Simulation summary

We ran LAK on Bi(S) (next to 3 Cd and 1 Hg) in trigonal Cd₂Hg₄S₃Te₃ in No. 156 (1 out of 9) and found that its calculated gap between filled and empty levels is 0.000 eV.